First-principles data

HSE gives Sn5La4Si2 (space group P2/m, #10) a calculated energy gap of 0.00 eV.

r²SCAN predicts that PdRhLa2P2O2 (space group P-4m2, #115) has a calculated energy gap of 0.00 eV.